Calculated properties

gas-phase dissociative ionization e⁻ + BF3(SMe2) → BF2(SMe2) + F⁺ + 2 e⁻ by B2GP-PLYP-D3(BJ)//ωB97X-D3(BJ) (remark: not checked against measurements) => thermodynamic threshold energy at 0 K 24.52 eV
a regular Si-Si bond near the interface of SiO2 on Si(001) (model 2), 1.9 Å into the Si from interface 1, total charge 0, reaction: Si-Si + H2 → Si-H + H-Si by r2SCAN (remark: one path at one site in one model; not checked against measurements) => barrier for the forward reaction 1.84 eV, reverse barrier 1.90 eV, energy of the final state relative to the initial state -0.06 eV
amorphous In-Ga-Zn-O (In:Ga:Zn = 1:1:2), Zn atom (bonded to 5 O; 2.45 Å from the defect) at interstitial H (charge -1; as a hydroxyl; nearest metals Zn at 2.3 Å, Zn at 2.5 Å, Zn at 2.6 Å, In at 2.9 Å and Zn at 2.9 Å) by HSE06 on r2SCAN geometries (remark: such values missed their lab check; a learned potential made the glass; it may ionize in a larger cell; metals trap two of the electrons, and in HSE06 such forms are almost never as stable as charge +1; includes a lasting rearrangement of the glass) => ⁶⁷Zn quadrupole coupling constant (C_Q) -12.0 MHz
amorphous InGaZnO4 with a low mass density of 4.75 g cm⁻³, Zn atom (bonded to 4 O; 3.52 Å from the defect) at an O vacancy holding one H (charge +1; as H on metal; the missing O was bonded to 2 In, 1 Ga and 1 Zn; nearest metals Ga at 2.0 Å, In at 2.0 Å, In at 2.5 Å, Zn at 2.8 Å and Zn at 3.5 Å) by LAK on r2SCAN geometries (remark: such values missed their lab check; a learned potential made the glass) => ⁶⁷Zn quadrupole coupling constant (C_Q) -18.8 MHz
diamond (C), substitutional O (O_C), [defect] = 1×10²⁰ cm⁻³, q = +2, ignoring scattering from mobile carriers by PBEsol (partly with r2SCAN force constants) + T-matrix and Boltzmann transport (remark: the same calculation in r2SCAN missed its lab check on dopants that give free carriers; from a small supercell, whose images affect the defect strongly) => average mass-only phonon-defect scattering rate at 4 THz 0.0051 ns⁻¹, average mass-only phonon-defect scattering rate at 6 THz 0.028 ns⁻¹, average mass-only phonon-defect scattering rate at 8 THz 0.097 ns⁻¹, average mass-only phonon-defect scattering rate at 12 THz 0.71 ns⁻¹, average mass-only phonon-defect scattering rate at 16 THz 4.5 ns⁻¹, average mass-only phonon-defect scattering rate at 24 THz 9.6 ns⁻¹
HF adsorbed on hydroxylated monoclinic HfO2(-111), with 2.3 terminal OH, 2.3 bridging OH and 2.3 H2O per nm², coverage 0.76 per nm², intact by RPBE-D3//r2SCAN+rVV10 (remark: not checked against measurements; at best metastable, as a reacted form is lower in r2SCAN+rVV10) => adsorbate binding energy Eb (more negative = stronger binding) -0.68 eV
the reaction SiH* → H* + Si* on Mo(110) precovered with 14.3 Si per nm², 1.12 nm² cell by harmonic transition-state theory on rev-vdW-DF2 (remark: this method missed its lab check on clean surfaces' barriers; the surface itself rearranges; the layer rearranges into a higher form than its reference, and a lower one may exist) => log10(k_rev/s⁻¹) at 300 °C, per site at unit coverages 8.0
clean Si(100)-p(2×2) (buckled dimers) + 13.5 F/nm², one impact of a neutral 25 eV Ar atom, incident along the normal, aimed at a point 0.1 Å from the middle of the widest gap between the top atoms, on a line that passes 1.44 Å from F 0.5 Å below the top and 0.89 Å from Si 3.5 Å below the top, slab at 0 K, depths below the host's highest atom, negative above it by r2SCAN molecular dynamics (remark: one trajectory, not a mean) => depth of the projectile at t = 38.7 fs 0.85 Å, depth of the projectile at t = 46.1 fs 1.45 Å, depth of the projectile at t = 55.5 fs 2.03 Å, depth of the projectile at t = 181.6 fs 2.73 Å, depth of the projectile at t = 358.5 fs 1.51 Å, depth of the projectile at t = 469.5 fs -0.06 Å
Pca2_1 ZrO2:(Gd,Ge) with 6.25% Gd and 3.12% Ge on the cation sublattice and 1.56% charge-compensating V_O on the O sublattice, σ = 0, Zr29Gd2GeO63 SQS (one configuration), monodomain, direction 1 = longest axis, direction 3 = +P defined from the fluorite structure by LDA (remark: not checked against measurements) => 31 component of the piezoelectric strain tensor d 0.0 pm/V, 32 component of the piezoelectric strain tensor d -2.9 pm/V, 15 component of the piezoelectric strain tensor d 1.4 pm/V, 24 component of the piezoelectric strain tensor d 11.5 pm/V
the product complex of the gas-phase protolysis Al(CH3CH(CH3)O)(CH3)2 + HCOOH → Al(HCOO)(CH3)2 + CH3CH(CH3)OH, singlet by ωB97M-V//ωB97X-D3(BJ) (remark: not checked against measurements) => ΔH(298 K) relative to separated reactants -154.7 kJ/mol
Cu/Ru(0001) (single adatom, B step, triangular microfacet) by transition-state theory on PBEsol (remark: the same calculation in r2SCAN+rVV10 missed its lab check on barriers; the prefactor is assumed, and may be tenfold off) => step-edge exchange rate per path for adatom descent at 25 °C 1.3e-08 s⁻¹, step-edge exchange rate per path for adatom descent at 100 °C 0.00014 s⁻¹, step-edge exchange rate per path for adatom descent at 250 °C 6.2 s⁻¹, step-edge exchange rate per path for adatom descent at 400 °C 2300 s⁻¹
gaseous AsClBr, name: bromochloroarsenic by ωB97M-V//ωB97X-D3(BJ) (remark: a ground state's spin is unsure) => energy of the relaxed anion relative to the anion at the neutral geometry -0.20 eV
reactant-side complex (gas-phase protolysis, HfCl4 + HCOOH → Hf(HCOO)Cl3 + HCl), in the singlet electronic state by PBE0-D3(BJ)//ωB97X-D3(BJ) (remark: not checked against measurements) => ΔH(298 K) relative to separated reactants -74.2 kJ/mol
the aqueous cleavage of the Si-Ge bond of Si(OSiH3)2(GeH3)-GeH3 (a cluster model of SiGe under its native oxide) by water, 3 further explicit waters, in pure water, direct path with no adduct by ωB97M-V/C-PCM//B3LYP-D4 (remark: this method missed its lab check) => Gibbs free energy of the reactant complex relative to the separated reactants at 25 °C 36.8 kJ/mol, ΔG(separated reactants → TS1) at 25 °C for Si–Ge cleavage with Si–O formation and H transfer 81.0 kJ/mol, intermediate free energy referenced to the free reactants (bond broken, entering group bonded to the centre, 25 °C) 58.9 kJ/mol, G_rel of the product complex (25 °C, reference: infinitely separated reactants) -80.7 kJ/mol
initially clean RuAl(110) after adsorption of 23.9 F atoms per nm², reaction HF(g) → F(surface) + 1/2 H2(g), lateral cell area of 1.00 nm² by r2SCAN+rVV10 (remark: this method missed its lab check; a rebuilt layer, which a real surface needn't reach; r2SCAN+rVV10's magnetism here may be an artefact) => average reaction energy from zero to this coverage -1.44 eV
cubic InAs in F-43m, H interstitial (H_i) by DD-RSH-CAM + a hydrogenic model with r2SCAN's band mass (remark: spin-orbit coupling matters here, and is left out; this method missed its lab check) => (+1/0) charge transition level above the VBM 0.53 eV, (+1/0) charge transition level below the CBM 0.00 eV
Ni(CH3CH(CH3)NC(CH2)NCH(CH3)CH3)(iPr-amd) adsorbed on Ni/Si-terminated NiSi(111), iPr-amd: N,N'-diisopropylacetamidinate by RPBE//rev-vdW-DF2 (remark: the same calculation in rev-vdW-DF2 missed its lab check; some starts fell apart, so it may be short-lived) => formation energy relative to Ni(s), CH4(g), NH3(g) and H2(g) 18.03 eV
ilmenite-type CdHfO3, stress-free, space group R-3 by HSE06 on r2SCAN+rVV10 geometries (remark: not checked against measurements; the ilmenite-type cell's phonons weren't tested) => computed band-gap energy 4.7 eV
oxidative addition step Ir(acac)(CO) (g) + H2O (g) → IrH(acac)(OH)(CO) (g), acac: acetylacetonate by ωB97M-V//ωB97X-D3(BJ) => Eckart tunneling coefficient of the highest-lying transition state at 100 °C 1, Eckart tunneling coefficient of the highest-lying transition state at 200 °C 1, Eckart tunneling coefficient of the highest-lying transition state at 300 °C 1, Eckart tunneling coefficient of the highest-lying transition state at 400 °C 1
TiO2 (amorphous), reaction Ti-O + HF → Ti-F + H-O of one molecule with one Ti-O bond, for one 1.78 Å Ti–O bond chosen for its low-energy transition state, attacked Ti coordinated by 5 O, leaving O by 2 Ti, Ti–O–Ti angle 131° by rev-vdW-DF2 on r2SCAN+rVV10 geometries (remark: barely checked against measurements; a learned potential made the glass; other bonds change too; probably about 0.2 eV too low, to judge by coupled cluster on molecules; the search is unsure in glasses with a metal; the attacked bond doesn't fully break; the energy may include a settling of the glass) => ΔE‡ (relative to the separated gas molecule and glass) 0.00 eV
gas-phase dissociative electron attachment e⁻ + VO(OiPr)3 → VO(OiPr)2 + OiPr⁻ by r2SCAN-D4//ωB97X-D3(BJ) (remark: not checked against measurements) => thermodynamic threshold energy at 0 K 2.25 eV
gas-phase electron-impact dissociative ionization RuOBr4 + e⁻ → Br⁺ + RuOBr3 + 2e⁻ by ωB97M-V//ωB97X-D3(BJ) (remark: not checked against measurements) => thermodynamic threshold energy at 0 K 12.62 eV
(101) surface of α-cristobalite SiO2 with 4.9 Q³ silanols/nm², band of the rock of CH3 bonded to C (the lower in wavenumber of 2 such; 2 modes per cell) at the reacting site after the step O-H* + Hf(MeCp)2Me(OMe) → O-Hf(MeCp)2(OMe)* + CH4, lateral cell size 1.6 nm² by r2SCAN+rVV10 (remark: not checked against measurements; the product may have lower forms) => surface-normal component of the infrared intensity per cell 0.2 km/mol
SiO adsorbed on Ir(211) by rev-vdW-DF2 (remark: this method missed its lab check) => adsorption energy ΔE_ads (exothermic negative) -3.97 eV, formation energy relative to H2O(g), SiH4(g) and H2(g) -2.66 eV
gaseous AlMe3(SMe2), name: (dimethyl sulfide)trimethylaluminium by binary-encounter-Bethe (BEB) theory on Hartree-Fock orbitals with an ωB97M-V threshold (remark: not checked against measurements) => maximum total EI cross section 21.9 Å², electron energy at the ionization cross section maximum 68 eV
amorphous InGaO_x (In/Ga = 1/1), In atom (bonded to 5 O at 2.06 to 2.43 Å), non-defective cell, melt-quench realization 4 by LAK on r2SCAN geometries (remark: such values missed their lab check, which had only other elements; a learned potential made the glass) => nuclear quadrupole interaction constant C_Q(¹¹⁵In) -165 MHz
hydroxylated monoclinic ZrO2(-111) surface (4.5 bridging OH/nm²), C atom (bonded to 2 O and C) of intact adsorbed acetic acid, adsorbate coverage of 0.75 per nm² by HSE06 ΔSCF on r2SCAN+rVV10 geometries (remark: not checked against measurements; at best metastable, as a reacted form is lower; a bond of the surface opens; less sure, as electrons probably drifted into a level that the hole pulls down) => ΔBE(C 1s) vs. C bonded to 2 O and C in AcOH(g) -1.40 eV
transition state in the aqueous cleavage of the Ge-H bond of GeH3-H by HF2⁻, 3 further explicit waters, etchant at 1 mol/L, direct path with no adduct; at this point: Ge-F forms, Ge-H breaks and H transfer by B3LYP-D4/C-PCM => r(Ge–H_leaving) 1.887 Å, imag. freq. (abs. value) 577 1/cm, Ge-F distance (forming bond) 1.967 Å, angle between the incoming and leaving groups at the reaction center 177 degrees
gaseous CF3CH2, name: 2,2,2-trifluoroethyl radical by ωB97M-V//ωB97X-D3(BJ) => energy change on relaxation and rearrangement of the cation after vertical ionization -1.87 eV, energy of the relaxed anion relative to the anion at the neutral geometry -0.44 eV
F adatom overlayer on Rh(111), simulation cell of 1.01 nm² in the surface plane by r2SCAN+rVV10//rev-vdW-DF2 (remark: the slab's lower magnetic state isn't used) => average formation energy per adsorbate at a coverage of 1.0 nm⁻², relative to gas-phase F2 -2.89 eV, average formation energy per adsorbate at a coverage of 4.0 nm⁻², relative to gas-phase F2 -2.90 eV, average formation energy per adsorbate at a coverage of 6.0 nm⁻², relative to gas-phase F2 -2.83 eV, average formation energy per adsorbate at a coverage of 7.9 nm⁻², relative to gas-phase F2 -2.75 eV, average formation energy per adsorbate at a coverage of 9.9 nm⁻², relative to gas-phase F2 -2.65 eV, average formation energy per adsorbate at a coverage of 11.9 nm⁻², relative to gas-phase F2 -2.56 eV
amorphous In-Ga-Zn-O (In:Ga:Zn = 2:3:1), Ga atom (neighbours O at 1.89, 1.89, 1.93, 2.00 and 2.11 Å; nearest metal Ga at 2.99 Å; 2.66 Å from the defect) at interstitial H (charge 0; as H on metal; nearest metals Zn at 1.8 Å, Ga at 2.6 Å, Ga at 2.7 Å, Ga at 2.9 Å and Zn at 3.1 Å) by r2SCAN (remark: a learned potential made the glass; this method's Ga and In couplings were 30 to 70% too small in two measured radicals; the isotropic part lacks core polarization; this form is never the stable one in HSE06) => Fermi contact term of the ⁶⁹Ga nucleus -27.4 MHz, ⁶⁹Ga principal HFCC (smallest in magnitude) -27.0 MHz, gallium-69 principal hyperfine parameter A of intermediate magnitude -27.4 MHz, principal ⁶⁹Ga hyperfine coupling constant of largest magnitude -27.9 MHz
WN(0001)/w-AlN(0001)/WN(0001) junction in short circuit with W termination of both electrodes, 8 cation planes thick, NiAs-type WN strained to fit the film, abrupt single-domain model, at the interface that the polarization points toward by r2SCAN+rVV10 (remark: not checked against measurements) => interfacial separation (outermost film cations to first electrode plane) 2.64 Å, rumpling of the electrode's first atomic plane 0.14 Å, Q_Bader/A of the electrode's nearer half -4.93 e/nm², mean Bader charge q_Bader of the film's outermost N -2.40 e, Δz_max of the film's N beyond its outermost cations -0.62 Å